Simulation summary

LC-ωPBE-D3(BJ)/SMD//B3LYP-D4 run on Sc–O bond cleavage in ScF₂(H₂O)-OSc(OH)₂(H₂O) (a cluster model of Sc₂O₃) by HF in aqueous solution, explicit solvation by 3 further H2O, 1 mol dm⁻³ etchant, mechanism in which the metal first coordinates the new ligand (remark: this method missed its lab check; includes the metal's uptake of water; the metal may hold too few waters; forms with a further bridge, which can be much lower, were left out) finished: Gibbs energy of the reactant complex relative to the separated reactants (25 °C) = -69.4 kJ/mol, Gibbs energy of the first transition state relative to the separated reactants (Sc-F forms, 25 °C) = -51.2 kJ/mol, Gibbs energy of the intermediate relative to the separated reactants (with the bond whole and a new group other than water on the metal, 25 °C) = -113.5 kJ/mol, Gibbs energy of the product complex relative to the separated reactants (25 °C) = -68.4 kJ/mol
PBE0-D3(BJ)/SMD//B3LYP-D4 run on F⁻-induced Si–O scission of Si(OSiH₃)₂(NH₂)-OSiH₃ (SiON cluster model) in water, 3 extra explicit H2O, [etchant] = 1 M, associative pathway (remark: this method missed its lab check) finished: Gibbs energy of the reactant complex relative to the separated reactants (25 °C) = 40.4 kJ/mol, Gibbs energy of the intermediate relative to the separated reactants (adduct, 25 °C) = 33.3 kJ/mol, Gibbs energy of the second transition state relative to the separated reactants (Si-O breaks, 25 °C) = 75.9 kJ/mol, Gibbs energy of the product complex relative to the separated reactants (25 °C) = 10.3 kJ/mol